Simulation summary

AlGaAsN in Pmm2, No. 25 was studied in DFT (PBE) (remark: doubtful: it includes the strain energy of another functional's geometry), where its ΔE_mix vs. P4̄m2 Ga₂AsN and P4̄m2 Al₂AsN equals -6.310 meV per atom.